Simulation summary

According to PET-OMAD-S (machine-learned potential), Rh7Ag (space group Fm-3m) has a vL (polycrystal) of 6.066 km s⁻¹, a transverse wave speed cT in a polycrystalline solid of 3.380 km s⁻¹ and a Debye temperature from elastic constants of 467.1 K.
According to DFT-PBEsol, Fe8GaGe2 (space group Immm) (remark: doubtful: it relaxed to a cell whose proportions differ from the given one's by over 8%) has a vL (polycrystal) of 5.641 km s⁻¹, a transverse wave speed cT in a polycrystalline solid of 2.771 km s⁻¹ and a Debye temperature from elastic constants of 403.7 K.
According to MACE-MPA-0 (machine-learned potential), BaLaPt4 (space group F-43m) has a vL (polycrystal) of 3.421 km s⁻¹, a transverse wave speed cT in a polycrystalline solid of 1.606 km s⁻¹ and a Debye temperature from elastic constants of 194.6 K.
According to MACE-MPA-0 (machine-learned potential), Mg6SnO8 (space group Fm-3m) has a vL (polycrystal) of 7.687 km s⁻¹, a transverse wave speed cT in a polycrystalline solid of 4.516 km s⁻¹ and a Debye temperature from elastic constants of 672.9 K.
According to MACE-MPA-0 (machine-learned potential), Ir2Si (space group Fm-3m) has a vL (polycrystal) of 4.816 km s⁻¹, a transverse wave speed cT in a polycrystalline solid of 2.487 km s⁻¹ and a Debye temperature from elastic constants of 335.6 K.
According to DFT-PBEsol, Ga4As3Bi (space group P-43m) has a vL (polycrystal) of 4.174 km s⁻¹, a transverse wave speed cT in a polycrystalline solid of 2.358 km s⁻¹ and a Debye temperature from elastic constants of 267.8 K.
According to PET-OMat-S (machine-learned potential), Hf4Ru8SnGe3 (space group Pm-3m) has a vL (polycrystal) of 5.257 km s⁻¹, a transverse wave speed cT in a polycrystalline solid of 2.876 km s⁻¹ and a Debye temperature from elastic constants of 381.8 K.
According to DFT-HSE06, MnCo2Al (space group Fm-3m) (remark: doubtful) has a vL (polycrystal) of 5.527 km s⁻¹, a transverse wave speed cT in a polycrystalline solid of 3.426 km s⁻¹ and a Debye temperature from elastic constants of 473.1 K.
At the vdW-DF-C09 level, Rb2SeI6 (space group Fm-3m) shows a vL (polycrystal) of 2.593 km s⁻¹, a transverse wave speed cT in a polycrystalline solid of 1.364 km s⁻¹ and a Debye temperature from elastic constants of 133.6 K.
According to DFT-PBEsol, Ru4Co2PtNi (space group Amm2) has a vL (polycrystal) of 5.954 km s⁻¹, a transverse wave speed cT in a polycrystalline solid of 3.129 km s⁻¹ and a Debye temperature from elastic constants of 448.9 K.
At the PET-OMat-S (machine-learned potential) level, Si3P4 (space group P-43m) (on the lattice of Si3As4) shows a vL (polycrystal) of 6.163 km s⁻¹, a transverse wave speed cT in a polycrystalline solid of 4.090 km s⁻¹ and a Debye temperature from elastic constants of 474.7 K.
At the DFT-PBEsol level, Lu4P3Bi (space group Pm-3m) shows a vL (polycrystal) of 4.203 km s⁻¹, a transverse wave speed cT in a polycrystalline solid of 2.514 km s⁻¹ and a Debye temperature from elastic constants of 293.4 K.
At the MACE-MPA-0 (machine-learned potential) level, HgCu7 (space group Fm-3m) shows a vL (polycrystal) of 4.170 km s⁻¹, a transverse wave speed cT in a polycrystalline solid of 2.049 km s⁻¹ and a Debye temperature from elastic constants of 289.6 K.
According to PET-MAD-S 1.6 (machine-learned potential), Pb4Po3Te (space group Pm-3m) has a vL (polycrystal) of 2.514 km s⁻¹, a transverse wave speed cT in a polycrystalline solid of 1.263 km s⁻¹ and a Debye temperature from elastic constants of 126.9 K.
According to MACE-MPA-0 (machine-learned potential), CsYbBr3 (space group Pm-3m) has a vL (polycrystal) of 2.929 km s⁻¹, a transverse wave speed cT in a polycrystalline solid of 1.669 km s⁻¹ and a Debye temperature from elastic constants of 164.3 K.
At the MACE-MPA-0 (machine-learned potential) level, HoGa2 (space group Fd-3m) shows a vL (polycrystal) of 3.745 km s⁻¹, a transverse wave speed cT in a polycrystalline solid of 2.186 km s⁻¹ and a Debye temperature from elastic constants of 268.1 K.